Simulation summary

At the r2SCAN+rVV10 level, Ge₂Te₃ in P3̄1m, trigonal (temperature: 300) shows a four-phonon scattering fraction for heat-carrying modes at 300 K from the Boltzmann transport equation with r2SCAN of 5.9 % and a phonon mean free path at which the normalized cumulative κL reaches 0.5 (BTE with r2SCAN, T = 300 K) of 31.0 nm.